SiC (P63mc), interstitial He at the Si core of the basal 30° Shockley partial, 4H polytype, Burgers vector 1/3⟨1-100⟩, line along ⟨11-20⟩, glide plane (0001), core structure: glide set, with its core atoms paired along the line, one defect per 12.3 Å of line / r²SCAN / nearest-neighbor distance of He at the dislocation core, charge state 0: 2.11 Å / Loewdin partial charge of the helium atom at the dislocation core, for overall defect charge 0: 0.06 e / distance of the lowest-energy site from the dislocation core centre, charge state 0: 0.8 Å / excess Voronoi volume, in the undecorated dislocation core, of the lowest-energy site for defect charge 0: 6.3 %
germanium (Ge) (Fd-3m), interstitial He at the full screw dislocation core, Burgers vector 1/2⟨110⟩, line along ⟨110⟩, core structure: glide set, reconstructed with a double period, one defect per 16.1 Å of line / r²SCAN / distance between helium and its closest atom in the bulk, charge 0: 2.51 Å / Löwdin partial charge of He in the bulk for the 0 charge state: 0.05 e / relaxation volume in the bulk, charge state 0: 4.7 Å^3